Simulation summary

compound, symmetry, case, functional, remark, result
"Ru monomer at an A step (square microfacet) on Ru(0001), with Ta at every third edge site", -, -, DFT (PBEsol), the added element's arrangement is assumed, relative energy of the lower-edge step site (terrace = 0) -1.304 eV
dissociation of Si₂H₆* into SiH₃SiH₂* and H* on the Si-terminated HfSi(210) surface (lattice parameters b < c < a), -, -, rev-vdW-DF2, this method missed its lab check, activation energy from the adsorbed reactant 0.25 eV; transition-state energy relative to the gas-phase reactant -1.46 eV
(112) twin boundary in MnP-type NiSi, -, -, RPBE, not checked against measurements, work of separation of the interface 2.10 J/m^2
V_O near the interface of amorphous HfO₂ deposited on monolayer MoS₂, -, "a-HfO₂ side, 5.2 Å from interface 1, site with 4 Hf nearest neighbors", r2SCAN+rVV10, one site in one model; a nearby site is lower; a lower state of another sort isn't counted; not converged with the cell's size; a lower structure may be missing; the same calculation in HSE06 missed its lab check, U_eff (q = +1) -0.52 eV
SiMe3(NHSiMe3) adsorbed on bare monoclinic HfO2(-111), -, "molecular adsorption, coverage 0.76 nm⁻²", r2SCAN+rVV10, "not checked against measurements; at best metastable, as a reacted form is lower in r2SCAN+rVV10", "energy of adsorption, negative when adsorption is favorable -1.50 eV"
corundum (Al₂O₃), -, "As dopant on an Al site (AsAl), defect charge +2, conc. 1E20 cm-3, w/o free-carrier scattering, directional avg.", PBEsol (partly with r2SCAN force constants) + T-matrix and Boltzmann transport, the same calculation in r2SCAN missed its lab check on dopants that give free carriers; the defect's scattering is probably a little low, lattice thermal conductivity κL at 200 K 52.4 W/(m·K); lattice thermal conductivity κL at 400 K 22.0 W/(m·K); lattice thermal conductivity κL at 600 K 14.6 W/(m·K)
gas-phase reaction SnH3(tBu) → SnH2 + isobutane, -, -, transition-state theory on r2SCAN-D4//PBE0-D3(BJ), not checked against measurements; the program warned about an electronic state, base-10 logarithm of the high-pressure limiting rate constant (in s⁻¹) at 200 °C -7.7; base-10 logarithm of the high-pressure limiting rate constant (in s⁻¹) at 300 °C -3.9; base-10 logarithm of the high-pressure limiting rate constant (in s⁻¹) at 400 °C -1.3
pristine Pt(111), -, "reaction Hf(NMe2)4 → C8H23HfN4* + H* (by C-H scission; Hf(NMe2)4 = tetrakis(dimethylamido)hafnium) at a full inhibitor layer of aniline (bound by aniline → aniline*; 1.8 per nm²), less one molecule per cell,, surface cell area 1.67 nm², p = 10 Pa", transition-state theory on optB88-vdW//r2SCAN+rVV10, not checked against measurements; with estimated vibrations, "activation energy of the reaction from the adsorbed state, from the local Arrhenius slope at 250 °C 0.94 eV; base-10 logarithm of the unimolecular rate constant from the adsorbed state in s⁻¹ at 250 °C 4.1; log10(k_rev/s⁻¹) at 250 °C 6.9; log10 of the reaction probability per surface collision at 250 °C 0.0"
amorphous InGaO_x (In/Ga = 1/1), -, "36 In atoms, pristine structure from quench run 1", DFT (r2SCAN), "such values missed their lab check, which had only other elements; a learned potential made the glass", "avg. ¹¹⁵In QCC magnitude (C_Q, all sites) 214 MHz; ⟨abs(C_Q)⟩ of ¹¹⁵In over the 13 sites with 5 In–O bonds each 234 MHz; ⟨abs(C_Q)⟩ of ¹¹⁵In over the 20 sites with 6 In–O bonds each 199 MHz"
"acetone adsorbed on Co(0001), with a full layer of H in fcc hollows", -, "coverage 1.19 per nm², intact", r2SCAN+rVV10, "at best metastable, as a reacted form is lower in r2SCAN+rVV10", "adsorbate charge state from Bader charge analysis (net charge, electron gain negative) -0.02 e; adsorbate-induced work function change -0.44 eV; unsigned net spin moment of the adsorbate by Hirshfeld population analysis 0.00 Bohr magnetons"
"In-Ga-Zn oxide (amorphous, 5:1:6 metal atomic ratio)", -, "Ga atom (with a share of the trapped electrons; neighbours O at 1.92, 1.93 and 1.94 Å; nearest metal Zn at 2.46 Å; 1.74 Å from the defect) at an O vacancy (charge 0; the missing O was bonded to 1 In, 1 Ga and 1 Zn; nearest metals Zn at 1.5 Å, Ga at 1.7 Å, In at 2.7 Å, Zn at 3.2 Å and Zn at 3.4 Å)", LAK ΔSCF on r2SCAN geometries, not checked against measurements; a learned potential made the glass; it may ionize in a larger cell, Ga 2p XPS binding energy shift vs. the mean over Ga atoms in the defect-free film -0.97 eV
AlCV₂, P6₃/mmc, Co diffusing interstitially, DFT (r2SCAN), -, local magnetic moment on Co in the most stable configuration 0.56 Bohr magnetons; defect relaxation volume in the ground state 10.5 Å^3; d_min(Co-Al) in the lowest-energy configuration 2.11 angstrom; d_min(Co-V) in the lowest-energy configuration 2.68 angstrom
"Cl-terminated Si(111) surface, one Cl atop each top Si atom, after F substitution of 0.9 Cl nm⁻²", -, "reaction Cl(surface) + HF(g) → F(surface) + HCl(g), cell area 1.15 nm²", rev-vdW-DF2//r2SCAN+rVV10, r2SCAN+rVV10 missed its lab check on metals, mean energy of reaction for building up this coverage from zero -0.14 eV
Os, P6₃/mmc, "freestanding 1.23-nm-diameter nanowire oriented along the [21̄1̄0] direction, 23-atom repeat unit, axial transport at 300 K", RPBE on rescaled r2SCAN geometries, "not checked against measurements; functionals differ widely on its moments; its moments gain little, and may vanish with more k-points", Sharvin conductance 21.0 G₀; ballistic conductance normalised to cross-sectional area 1.36 ×10¹⁵ S/m²; ratio of ballistic conductance per cross-sectional area to that of the bulk 1.16; ratio of electrical conductivity to that of the bulk for a common constant relaxation time 0.724
BN, F-43m, "Fe on B's site, charge +1, no free-carrier scattering, 1e20 defects/cm³", r2SCAN + T-matrix and Boltzmann transport, this method missed its lab check on dopants that give free carriers, κ_lat at 300 K with the defects modeled as pure mass disorder 379 W/(m·K)
RhSi, P2₁3, "freestanding 0.54 nm (111) film, asymmetric slab of 8 atomic layers, Rh-terminated top surface cut 0.81 Å above the next Si layer", PBEsol on rescaled r2SCAN geometries, this method missed its lab check on elements' work functions, (Φ_top + Φ_bottom)/2 4.91 eV
3C-CSi, F4̄3m, "O dopant on a C site (OC), q = +2", hybrid DFT (HSE06), -, O–Si distance to the 4 nearest Si neighbors 1.99 angstrom; k_stretch(O–Si) for the 4 nearest Si atoms -2.2 eV/Å²
zincblende GeSi, -, "W dopant on a Ge site (WGe), neutral defect with 2 unpaired electrons, host modeled as ordered", r2SCAN + T-matrix and Boltzmann transport, "this method missed its lab check; leaves out scattering by the defect's spin or reorientation; the real, disordered material conducts heat much less well", lattice thermal conductivity (LTC) with 1 × 10^17 defects/cm^3 at T = 300 K 127 W/(m·K); phonon thermal conductivity at 300 K and a defect density of 1 × 10¹⁸ cm⁻³ 119 W/(m·K); phonon thermal conductivity at 300 K and a defect density of 1 × 10¹⁹ cm⁻³ 87.6 W/(m·K); lattice thermal conductivity (LTC) with 1 × 10^20 defects/cm^3 at T = 300 K 41.0 W/(m·K); lattice part of the thermal conductivity at 300 K with 1 × 10²¹ defects per cm³ 14.1 W/(m·K)
NZr, Fm3̄m, "vacancy-mediated migration of Al, occupying the N lattice site, associated with a missing N atom", optB86b-vdW on r2SCAN geometries, not checked against measurements, "vacancy–solute binding energy, positive for attraction 0.24 eV"
Bi₂Rh, P1̄, "crystal structure from r²SCAN, cell edges a, b, c in order of increasing length", PBEsol + Boltzmann transport with a constant mean free path, "the same calculation in r2SCAN missed its lab check; without dispersion, so weakly bound layers or chains may lie too far apart", apparent carrier conc. n_Hall at 295 K (from magnitude of avg. RH) 0.704 ×10²² cm⁻³; Hall mobility per nm of mean free path at 295 K 1.32 cm2/V·s
rutile-type TiO₂ with 1 Al on the Ti sublattice and 1 F on the O sublattice per 8-formula-unit cell, -, "lowest-energy config. found, fully strained (101) epi film on MoO₂, SG P1", DD-PBE0 on r2SCAN+rVV10 geometries, not checked against measurements; for one orientation of the dopants, computed E_gap 3.72 eV
N₄Si₃, P6₃/m, "decohesion between adjacent (101̄1) planes, β-Si3N4-type structure, cut between atomic planes 0.26 Å apart, with N outermost on both sides", r2SCAN+rVV10 on r2SCAN geometries, not checked against measurements; may depend on the slab's thickness, ideal work of separation to form two surfaces relaxed with (1×1) periodicity 6.60 J/m^2
breakdown of the acetylacetonate complex Al(CH₃CH(CH₂)CH₃)2(acac) into Al(CH₃CH(CH₂)CH₃)(acac) and CH₃CH(CH₂)CH₃ (all adsorbed) on the aluminum/iridium-terminated (110) face of IrAl, -, acac: acetylacetonate, rev-vdW-DF2, this method missed its lab check; DFT didn't follow the whole path, activation energy from the adsorbed reactant 0.39 eV; transition-state energy relative to the gas-phase reactant -1.56 eV
clean InP(110) surface with an adsorbed Cu_6 cluster, -, "lowest-energy geometry found, no chemical reaction with the support", r2SCAN+rVV10, this method missed its lab check; an atom lies within the surface; may include a change of the surface itself; includes the cost of raising sunken adatoms to the surface; rests on an intact structure that is metastable against reacting with the surface, energy released per atom when isolated adatoms aggregate into the cluster (positive if exothermic) 0.50 eV; E_detach (one atom to an isolated adatom) 0.50 eV
low-density amorphous structure of InGaZnO₄ at 4.75 grams per cubic centimetre, -, "Zn atom (bonded to 3 O; 3.12 Å from the defect) at interstitial H (charge -1; as a hydroxyl; nearest metals Zn at 2.6 Å, In at 2.8 Å, In at 2.8 Å, Zn at 2.9 Å and Zn at 3.1 Å)", LAK on r2SCAN geometries, "such values missed their lab check; a learned potential made the glass; it may ionize in a larger cell; metals trap two of the electrons, and in HSE06 such forms are almost never as stable as charge +1", ⁶⁷Zn NQCC (C_Q) 49.1 MHz
adsorbed MoCl₅ on Mo(110) with preadsorbed O at 6.2 atoms/nm², -, A = 1.12 nm², r2SCAN+rVV10//rev-vdW-DF2, "the same calculation in rev-vdW-DF2 missed its lab check on clean surfaces; the layer rearranges into a higher form than its reference, and a lower one may exist; it may split as it lands; an adsorbed state may be short-lived", change in adsorption energy relative to the clean surface (positive = weaker binding) 1.10 eV
bare Cu(111), -, "reaction [C4H10N]* + HfCl4 → Cl* + [C4H10N]HfCl3 at a full inhibitor layer of butylamine (bound by BuNH2 → C4H10N* + ½ H2; 6.1 per nm²), less one molecule per cell,, 1.48 nm² cell", r2SCAN+rVV10, -, q_Bader of the reacting Cu atom at the transition state 0.12 e; q_Bader of the reacting N atom at the transition state -1.31 e; q_Bader of the reacting Hf atom at the transition state 2.40 e; q_Bader of the reacting Cl atom at the transition state -0.65 e
"dried amorphous SiO2, with strained, exposed Si and 1.4 free OH per nm²", -, "Ge2H6 adsorbed, 1.45 nm² cell", transition-state theory on optB88-vdW//r2SCAN+rVV10, not checked against measurements; one patch of a glass that a learned potential made; the slab has a lower form, molecular desorption activation energy from the local Arrhenius slope at 250 °C 0.57 eV; log10 of the rate coefficient for molecular desorption in s⁻¹ at 150 °C 9.2; log10 of the rate coefficient for molecular desorption in s⁻¹ at 250 °C 10.5; log10 of the rate coefficient for molecular desorption in s⁻¹ at 350 °C 11.4; log10 of the rate coefficient for molecular desorption in s⁻¹ at 450 °C 12.0
C₂H₅ on Co/Si-terminated CoSi₂(110), -, -, rev-vdW-DF2, -, sum of net atomic Bader charges over the adsorbate -0.61 e; work function change upon adsorption at one adsorbate per 1.21 nm² -0.23 eV; highest harmonic wavenumber of the adsorbate 2990 cm⁻¹
phosphorus at the coincidence-lattice interface between Mo(110) and the Si-terminated (111) face of cubic 3C-SiC, -, "solute coverage 1 atom per 0.84 nm², 6:5 coincidence cell, 19.5° rotation, SiC strained 2.3% and 0.2%", DFT (r2SCAN), "this method missed its lab check; an idealized interface, with no sites tried inside the SiC", "ΔW_sep per solute atom (Rice-Wang), solute on the Mo fracture surface, negative for embrittlement -1.35 eV; change in work of separation per area for cleavage that leaves the solute on molybdenum -0.26 J/m^2"
surface reaction NiCl(ads) + H(ads) → Ni(ads) + HCl(ads) on Ni(111), -, -, r2SCAN+rVV10//rev-vdW-DF2, this method puts whole depositions too far uphill, "surface reaction energy ΔE, each adsorbate in its own cell 1.94 eV"
the gas-phase dissociative ionization e⁻ + AlH2(NEt2) → AlH(NEt2)⁺ + H + 2 e⁻, -, -, B2GP-PLYP-D3(BJ)//ωB97X-D3(BJ), not checked against measurements, 0 K thermochemical threshold energy 9.64 eV